Q: What does r2SCAN+rVV10 give for a Si atom (in C8H20N2Si; bonded to H and 2 N, and to 2 Mo of the surface) of reacted SiH2(NEt2)2 (split into C8H21N2Si (on Mo) and H (on Mo)) on bare Mo(110) surface (θ = 0.65 nm⁻²) (remark: other products may be lower)?
A: The bond length Si-H is 1.70 Å, the shortest bond length Si-N is 1.72 Å, the longest bond length Si-N is 1.86 Å, the shortest bond length Si-Mo (to the surface) is 2.51 Å, the longest bond length Si-Mo (to the surface) is 2.56 Å and the height above the adsorbate-free surface's top heavy atom is 2.0 Å.